crystal  space group  method  result
SrAg2F4  R-3m  r2SCAN+rVV10  G-modulus 12 GPa; Young's modulus (Y) 34 GPa
CsFeMoO5  Pnma  r2SCANh  average volume per atom 21.1 Å³/atom
Mn2VTe5  P-6m2  r2SCAN+rVV10  E_form -0.39 eV atom⁻¹
IrZn2Sb  Cm  r2SCAN+rVV10  magnetic moment per atom 0.00 μB per atom